Relaxed structures from a DFT study of SiHCl3 adsorbed on Si-terminated MnP-type RhSi(011) (axes b < a < c) precovered with 7.6 Cl per nm²

They can include metastable forms and reference structures, such as a clean host or a free molecule. Learned potentials proposed many of the starting structures, and made any amorphous part.

A slab (Cl15HRh48Si49), relaxed in rev-vdW-DF2 with the first 48 atoms held:
113
Lattice="13.2151 0 0 -5.5688 11.9845 0 0 0 27.5" pbc="T T F"
Si 12.645 1.027 6
Si 5.431 1.414 6
Si 7.949 4.023 6
Si 0.735 4.41 6
Si 3.253 7.019 6
Si 9.255 7.406 6
Si -1.443 10.016 6
Si 4.559 10.403 6
Rh 10.353 0.718 6.726
Rh 1.421 2.201 6.726
Rh 5.657 3.714 6.726
Rh 9.94 5.197 6.726
Rh 0.961 6.71 6.726
Rh 5.244 8.194 6.726
Rh -3.735 9.707 6.726
Rh 0.548 11.19 6.726
Rh 3.475 0.243 6.992
Rh 7.711 1.756 6.992
Rh -1.221 3.239 6.992
Rh 3.015 4.752 6.992
Rh 7.298 6.235 6.992
Rh -1.681 7.748 6.992
Rh 2.602 9.231 6.992
Rh 6.838 10.744 6.992
Si 3.701 2.543 7.718
Si 9.702 2.93 7.718
Si -0.995 5.539 7.718
Si 5.006 5.926 7.718
Si 7.524 8.535 7.718
Si 0.31 8.922 7.718
Si 2.828 11.531 7.718
Si -4.386 11.918 7.718
Si 0.161 2.173 8.795
Si 6.162 2.559 8.795
Si 8.68 5.169 8.795
Si 1.466 5.556 8.795
Si 3.984 8.165 8.795
Si -3.23 8.552 8.795
Si -0.712 11.161 8.795
Si 5.289 11.548 8.795
Rh 6.848 0.35 9.521
Rh 11.084 1.863 9.521
Rh 2.152 3.346 9.521
Rh 6.388 4.859 9.521
Rh -2.544 6.343 9.521
Rh 1.692 7.856 9.521
Rh 5.975 9.339 9.521
Rh -3.004 10.852 9.521
Rh 4.236 1.398 9.706
Rh 8.439 2.933 9.706
Rh 8.06 7.391 9.707
Rh -0.953 8.927 9.706
Rh -0.459 4.401 9.8
Rh 3.748 5.933 9.8
Rh 3.364 10.393 9.802
Rh 7.571 11.924 9.801
Si 9.115 0.729 10.478
Si 1.952 1.082 10.478
Si 4.415 3.713 10.509
Si 10.461 4.07 10.511
Si -0.277 6.722 10.474
Si 5.777 7.075 10.477
Si 8.237 9.705 10.513
Si 1.07 10.062 10.511
Si 11.652 0.825 11.617
Si 0.973 3.422 11.617
Si 2.261 6.822 11.617
Si 4.797 9.42 11.619
Si 5.651 0.432 11.692
Si 6.968 3.811 11.696
Si 9.474 6.426 11.698
Si -2.426 9.8 11.693
Rh 3.32 0.165 12.159
Rh 7.707 1.584 12.159
Rh 7.142 6.158 12.164
Rh -1.684 7.574 12.158
Rh -1.339 3.115 12.341
Rh 2.955 4.592 12.341
Rh 2.483 9.113 12.35
Rh 5.004 2.624 12.436
Rh 9.23 4.149 12.443
Rh 8.827 8.616 12.441
Rh -0.166 10.139 12.438
Rh 6.779 10.586 12.353
Rh 0.718 1.168 12.515
Rh 0.327 5.636 12.504
Rh 4.537 7.162 12.509
Rh 4.144 11.633 12.517
Si 9.786 1.979 13.323
Si 2.802 2.218 13.32
Si 5.261 4.947 13.279
Si -1.982 5.358 13.276
Si 0.395 7.97 13.32
Si 6.622 8.212 13.32
Si -4.121 10.937 13.288
Si 1.827 11.359 13.285
Cl -0.473 2.142 14.421
Cl 1.705 4.97 14.418
Cl 3.354 8.133 14.423
Cl 5.524 10.975 14.427
Cl 5.521 4.726 15.318
Cl -2.215 5.529 15.322
Cl -3.792 10.692 15.314
Cl 1.479 11.567 15.312
Cl 3.032 2.088 15.37
Cl 9.568 2.162 15.371
Cl 0.182 8.139 15.368
Cl 6.825 8.107 15.376
H 8.185 5.379 16.435
Si 8.386 5.678 17.863
Cl 9.395 7.448 18.067
Cl 9.473 4.175 18.725
Cl 6.567 5.829 18.787

A slab (Cl15HRh48Si49), relaxed in rev-vdW-DF2 with the first 48 atoms held:
113
Lattice="13.2151 0 0 -5.5688 11.9845 0 0 0 27.5" pbc="T T F"
Si 12.645 1.027 6
Si 5.431 1.414 6
Si 7.949 4.023 6
Si 0.735 4.41 6
Si 3.253 7.019 6
Si 9.255 7.406 6
Si -1.443 10.016 6
Si 4.559 10.403 6
Rh 10.353 0.718 6.726
Rh 1.421 2.201 6.726
Rh 5.657 3.714 6.726
Rh 9.94 5.197 6.726
Rh 0.961 6.71 6.726
Rh 5.244 8.194 6.726
Rh -3.735 9.707 6.726
Rh 0.548 11.19 6.726
Rh 3.475 0.243 6.992
Rh 7.711 1.756 6.992
Rh -1.221 3.239 6.992
Rh 3.015 4.752 6.992
Rh 7.298 6.235 6.992
Rh -1.681 7.748 6.992
Rh 2.602 9.231 6.992
Rh 6.838 10.744 6.992
Si 3.701 2.543 7.718
Si 9.702 2.93 7.718
Si -0.995 5.539 7.718
Si 5.006 5.926 7.718
Si 7.524 8.535 7.718
Si 0.31 8.922 7.718
Si 2.828 11.531 7.718
Si -4.386 11.918 7.718
Si 0.161 2.173 8.795
Si 6.162 2.559 8.795
Si 8.68 5.169 8.795
Si 1.466 5.556 8.795
Si 3.984 8.165 8.795
Si -3.23 8.552 8.795
Si -0.712 11.161 8.795
Si 5.289 11.548 8.795
Rh 6.848 0.35 9.521
Rh 11.084 1.863 9.521
Rh 2.152 3.346 9.521
Rh 6.388 4.859 9.521
Rh -2.544 6.343 9.521
Rh 1.692 7.856 9.521
Rh 5.975 9.339 9.521
Rh -3.004 10.852 9.521
Rh 4.237 1.399 9.707
Rh 8.439 2.934 9.706
Rh 8.06 7.391 9.706
Rh -0.953 8.926 9.707
Rh -0.459 4.401 9.802
Rh 3.748 5.932 9.802
Rh 3.364 10.393 9.801
Rh 7.571 11.925 9.799
Si 9.115 0.729 10.476
Si 1.951 1.083 10.478
Si 4.413 3.713 10.512
Si 10.463 4.07 10.511
Si -0.277 6.721 10.479
Si 5.775 7.075 10.478
Si 8.239 9.705 10.509
Si 1.071 10.062 10.513
Si 11.653 0.83 11.618
Si 0.975 3.428 11.62
Si 2.261 6.822 11.62
Si 4.796 9.418 11.618
Si 5.651 0.434 11.692
Si 6.967 3.811 11.692
Si 9.475 6.427 11.692
Si -2.424 9.803 11.693
Rh 3.32 0.168 12.16
Rh 7.708 1.584 12.158
Rh 7.144 6.16 12.16
Rh -1.683 7.577 12.161
Rh 6.78 10.587 12.342
Rh 5.005 2.626 12.439
Rh -1.339 3.12 12.35
Rh 9.228 4.148 12.438
Rh 2.957 4.595 12.352
Rh 8.828 8.618 12.438
Rh 2.484 9.112 12.352
Rh -0.164 10.141 12.44
Rh 0.719 1.172 12.517
Rh 0.323 5.64 12.518
Rh 4.543 7.163 12.517
Rh 4.144 11.631 12.513
Si 9.789 1.979 13.317
Si 2.803 2.22 13.323
Si 5.272 4.947 13.285
Si -1.995 5.367 13.285
Si 0.396 7.973 13.323
Si 6.627 8.213 13.321
Si -4.122 10.939 13.284
Si 1.828 11.361 13.286
Cl -0.472 2.139 14.427
Cl 1.702 4.971 14.428
Cl 3.355 8.128 14.427
Cl 5.526 10.958 14.412
Cl 5.603 4.718 15.314
Cl -2.343 5.566 15.314
Cl -3.798 10.709 15.314
Cl 1.48 11.571 15.313
Cl 3.037 2.093 15.374
Cl 9.574 2.139 15.366
Cl 0.185 8.139 15.373
Cl 6.865 8.094 15.371
Cl 4.168 9.874 17.555
Cl 12.167 0.185 17.654
Si 4.951 11.436 18.616
Cl 9.109 0.924 18.787
H 5.336 10.973 19.963

A slab (Cl15HRh48Si49), relaxed in rev-vdW-DF2 with the first 48 atoms held:
113
Lattice="13.2151 0 0 -5.5688 11.9845 0 0 0 27.5" pbc="T T F"
Si 12.645 1.027 6
Si 5.431 1.414 6
Si 7.949 4.023 6
Si 0.735 4.41 6
Si 3.253 7.019 6
Si 9.255 7.406 6
Si -1.443 10.016 6
Si 4.559 10.403 6
Rh 10.353 0.718 6.726
Rh 1.421 2.201 6.726
Rh 5.657 3.714 6.726
Rh 9.94 5.197 6.726
Rh 0.961 6.71 6.726
Rh 5.244 8.194 6.726
Rh -3.735 9.707 6.726
Rh 0.548 11.19 6.726
Rh 3.475 0.243 6.992
Rh 7.711 1.756 6.992
Rh -1.221 3.239 6.992
Rh 3.015 4.752 6.992
Rh 7.298 6.235 6.992
Rh -1.681 7.748 6.992
Rh 2.602 9.231 6.992
Rh 6.838 10.744 6.992
Si 3.701 2.543 7.718
Si 9.702 2.93 7.718
Si -0.995 5.539 7.718
Si 5.006 5.926 7.718
Si 7.524 8.535 7.718
Si 0.31 8.922 7.718
Si 2.828 11.531 7.718
Si -4.386 11.918 7.718
Si 0.161 2.173 8.795
Si 6.162 2.559 8.795
Si 8.68 5.169 8.795
Si 1.466 5.556 8.795
Si 3.984 8.165 8.795
Si -3.23 8.552 8.795
Si -0.712 11.161 8.795
Si 5.289 11.548 8.795
Rh 6.848 0.35 9.521
Rh 11.084 1.863 9.521
Rh 2.152 3.346 9.521
Rh 6.388 4.859 9.521
Rh -2.544 6.343 9.521
Rh 1.692 7.856 9.521
Rh 5.975 9.339 9.521
Rh -3.004 10.852 9.521
Rh 4.237 1.399 9.707
Rh 8.439 2.934 9.706
Rh 8.06 7.391 9.706
Rh -0.953 8.926 9.707
Rh -0.459 4.401 9.802
Rh 3.748 5.933 9.802
Rh 3.364 10.393 9.802
Rh 7.571 11.925 9.799
Si 9.115 0.729 10.476
Si 1.952 1.083 10.478
Si 4.414 3.713 10.512
Si 10.463 4.07 10.511
Si -0.277 6.721 10.479
Si 5.775 7.075 10.478
Si 8.239 9.705 10.509
Si 1.071 10.062 10.513
Si 11.653 0.83 11.618
Si 0.975 3.428 11.62
Si 2.261 6.822 11.62
Si 4.796 9.418 11.618
Si 5.651 0.434 11.692
Si 6.967 3.811 11.692
Si 9.475 6.427 11.692
Si -2.424 9.803 11.693
Rh 3.32 0.168 12.16
Rh 7.708 1.585 12.158
Rh 7.144 6.16 12.16
Rh -1.683 7.577 12.161
Rh 6.78 10.587 12.342
Rh 5.005 2.626 12.439
Rh -1.339 3.12 12.35
Rh 9.228 4.148 12.438
Rh 2.957 4.595 12.352
Rh 8.828 8.618 12.438
Rh 2.484 9.113 12.352
Rh -0.164 10.141 12.44
Rh 0.719 1.172 12.517
Rh 0.323 5.64 12.518
Rh 4.542 7.163 12.517
Rh 4.144 11.631 12.513
Si 9.789 1.979 13.317
Si 2.803 2.22 13.323
Si 5.272 4.947 13.285
Si -1.995 5.367 13.285
Si 0.396 7.973 13.323
Si 6.627 8.214 13.321
Si -4.122 10.939 13.283
Si 1.828 11.361 13.286
Cl -0.472 2.139 14.427
Cl 1.702 4.971 14.428
Cl 3.355 8.129 14.427
Cl 5.527 10.959 14.411
Cl 5.603 4.717 15.314
Cl -2.342 5.565 15.314
Cl -3.797 10.708 15.313
Cl 1.478 11.573 15.312
Cl 3.037 2.093 15.374
Cl 9.573 2.139 15.366
Cl 0.185 8.139 15.373
Cl 6.864 8.095 15.372
Cl 12.188 0.201 17.645
Cl 4.166 9.913 17.551
Si 4.971 11.463 18.614
Cl 9.146 0.964 18.801
H 5.361 10.989 19.955

A slab (Cl15HRh48Si49), relaxed in rev-vdW-DF2 with the first 48 atoms held:
113
Lattice="13.2151 0 0 -5.5688 11.9845 0 0 0 27.5" pbc="T T F"
Si 12.645 1.027 6
Si 5.431 1.414 6
Si 7.949 4.023 6
Si 0.735 4.41 6
Si 3.253 7.019 6
Si 9.255 7.406 6
Si -1.443 10.016 6
Si 4.559 10.403 6
Rh 10.353 0.718 6.726
Rh 1.421 2.201 6.726
Rh 5.657 3.714 6.726
Rh 9.94 5.197 6.726
Rh 0.961 6.71 6.726
Rh 5.244 8.194 6.726
Rh -3.735 9.707 6.726
Rh 0.548 11.19 6.726
Rh 3.475 0.243 6.992
Rh 7.711 1.756 6.992
Rh -1.221 3.239 6.992
Rh 3.015 4.752 6.992
Rh 7.298 6.235 6.992
Rh -1.681 7.748 6.992
Rh 2.602 9.231 6.992
Rh 6.838 10.744 6.992
Si 3.701 2.543 7.718
Si 9.702 2.93 7.718
Si -0.995 5.539 7.718
Si 5.006 5.926 7.718
Si 7.524 8.535 7.718
Si 0.31 8.922 7.718
Si 2.828 11.531 7.718
Si -4.386 11.918 7.718
Si 0.161 2.173 8.795
Si 6.162 2.559 8.795
Si 8.68 5.169 8.795
Si 1.466 5.556 8.795
Si 3.984 8.165 8.795
Si -3.23 8.552 8.795
Si -0.712 11.161 8.795
Si 5.289 11.548 8.795
Rh 6.848 0.35 9.521
Rh 11.084 1.863 9.521
Rh 2.152 3.346 9.521
Rh 6.388 4.859 9.521
Rh -2.544 6.343 9.521
Rh 1.692 7.856 9.521
Rh 5.975 9.339 9.521
Rh -3.004 10.852 9.521
Rh 4.237 1.399 9.706
Rh 8.439 2.934 9.707
Rh 8.06 7.392 9.706
Rh -0.952 8.926 9.706
Rh -0.459 4.4 9.801
Rh 3.748 5.933 9.8
Rh 3.364 10.393 9.802
Rh 7.571 11.925 9.802
Si 9.115 0.729 10.48
Si 1.952 1.083 10.476
Si 4.415 3.713 10.509
Si 10.463 4.069 10.511
Si -0.276 6.72 10.479
Si 5.775 7.076 10.478
Si 8.237 9.706 10.512
Si 1.071 10.061 10.513
Si 11.652 0.831 11.619
Si 0.973 3.428 11.619
Si 2.26 6.823 11.619
Si 4.797 9.42 11.62
Si 5.653 0.433 11.693
Si 6.967 3.811 11.692
Si 9.473 6.428 11.688
Si -2.425 9.803 11.692
Rh 3.321 0.167 12.157
Rh 7.709 1.584 12.162
Rh 7.143 6.16 12.159
Rh -1.683 7.577 12.159
Rh 2.958 4.595 12.343
Rh 5.006 2.626 12.437
Rh -1.339 3.122 12.352
Rh 9.226 4.147 12.436
Rh 8.828 8.619 12.44
Rh 2.485 9.113 12.353
Rh -0.165 10.139 12.44
Rh 6.78 10.588 12.351
Rh 0.719 1.17 12.512
Rh 0.322 5.641 12.52
Rh 4.542 7.164 12.516
Rh 4.147 11.634 12.519
Si 9.788 1.982 13.325
Si 2.804 2.22 13.315
Si 5.27 4.947 13.285
Si -2.001 5.372 13.279
Si 0.395 7.972 13.326
Si 6.626 8.213 13.322
Si -4.121 10.94 13.286
Si 1.829 11.359 13.287
Cl -0.471 2.128 14.421
Cl 1.72 4.978 14.421
Cl 3.356 8.133 14.428
Cl 5.528 10.964 14.428
Cl 5.586 4.718 15.315
Cl -2.406 5.607 15.297
Cl -3.797 10.72 15.316
Cl 1.478 11.562 15.314
Cl 3.047 2.094 15.363
Cl 9.585 2.147 15.377
Cl 0.185 8.118 15.379
Cl 6.867 8.086 15.371
H -0.09 4.243 16.503
Si 0.302 3.818 17.857
Cl 0.24 1.776 17.98
Cl 2.199 4.474 18.253
Cl -0.999 4.62 19.216

A slab (Cl15HRh48Si49), relaxed in rev-vdW-DF2 with the first 48 atoms held:
113
Lattice="13.2151 0 0 -5.5688 11.9845 0 0 0 27.5" pbc="T T F"
Si 12.645 1.027 6
Si 5.431 1.414 6
Si 7.949 4.023 6
Si 0.735 4.41 6
Si 3.253 7.019 6
Si 9.255 7.406 6
Si -1.443 10.016 6
Si 4.559 10.403 6
Rh 10.353 0.718 6.726
Rh 1.421 2.201 6.726
Rh 5.657 3.714 6.726
Rh 9.94 5.197 6.726
Rh 0.961 6.71 6.726
Rh 5.244 8.194 6.726
Rh -3.735 9.707 6.726
Rh 0.548 11.19 6.726
Rh 3.475 0.243 6.992
Rh 7.711 1.756 6.992
Rh -1.221 3.239 6.992
Rh 3.015 4.752 6.992
Rh 7.298 6.235 6.992
Rh -1.681 7.748 6.992
Rh 2.602 9.231 6.992
Rh 6.838 10.744 6.992
Si 3.701 2.543 7.718
Si 9.702 2.93 7.718
Si -0.995 5.539 7.718
Si 5.006 5.926 7.718
Si 7.524 8.535 7.718
Si 0.31 8.922 7.718
Si 2.828 11.531 7.718
Si -4.386 11.918 7.718
Si 0.161 2.173 8.795
Si 6.162 2.559 8.795
Si 8.68 5.169 8.795
Si 1.466 5.556 8.795
Si 3.984 8.165 8.795
Si -3.23 8.552 8.795
Si -0.712 11.161 8.795
Si 5.289 11.548 8.795
Rh 6.848 0.35 9.521
Rh 11.084 1.863 9.521
Rh 2.152 3.346 9.521
Rh 6.388 4.859 9.521
Rh -2.544 6.343 9.521
Rh 1.692 7.856 9.521
Rh 5.975 9.339 9.521
Rh -3.004 10.852 9.521
Rh -0.46 4.396 9.706
Rh 3.743 5.93 9.706
Rh 3.364 10.387 9.707
Rh 7.567 11.922 9.707
Rh 4.237 1.404 9.801
Rh 8.444 2.936 9.801
Rh 8.061 7.397 9.8
Rh -0.948 8.928 9.802
Si 9.11 0.717 10.511
Si 1.944 1.073 10.512
Si 4.419 3.725 10.476
Si 10.47 4.08 10.479
Si -0.282 6.709 10.513
Si 5.766 7.067 10.509
Si 8.243 9.717 10.478
Si 1.079 10.071 10.48
Si 5.671 0.43 11.619
Si 6.958 3.825 11.619
Si 9.495 6.423 11.619
Si -2.434 9.818 11.62
Si 11.665 0.814 11.689
Si 0.956 3.43 11.692
Si 2.27 6.807 11.693
Si 4.78 9.422 11.692
Rh -1.374 3.164 12.159
Rh 3.011 4.58 12.157
Rh 2.448 9.156 12.162
Rh 6.836 10.572 12.159
Rh 7.18 6.117 12.344
Rh 3.358 0.123 12.351
Rh 0.709 1.152 12.44
Rh 7.655 1.599 12.351
Rh 0.309 5.622 12.44
Rh 4.531 7.144 12.437
Rh -1.739 7.591 12.353
Rh 4.133 11.613 12.436
Rh 5.017 2.643 12.512
Rh 9.24 4.167 12.52
Rh 8.843 8.636 12.516
Rh -0.152 10.161 12.519
Si 9.974 1.947 13.279
Si 2.702 2.371 13.286
Si 5.091 4.976 13.315
Si -1.893 5.216 13.326
Si 0.576 7.943 13.287
Si 6.525 8.362 13.285
Si -4.299 10.968 13.322
Si 1.932 11.209 13.325
Cl 6.387 1.967 14.419
Cl 8.049 5.156 14.422
Cl -2.994 7.97 14.428
Cl -1.342 11.131 14.428
Cl 10.355 1.68 15.298
Cl 2.367 2.571 15.316
Cl 0.907 7.711 15.314
Cl 6.184 8.552 15.315
Cl -1.671 5.087 15.378
Cl 4.876 5.142 15.364
Cl -4.517 11.133 15.371
Cl 2.168 11.095 15.377
H 8.125 3.204 16.502
Si 7.576 3.353 17.86
Cl 5.755 2.421 17.969
Cl 7.356 5.341 18.292
Cl 8.858 2.496 19.203
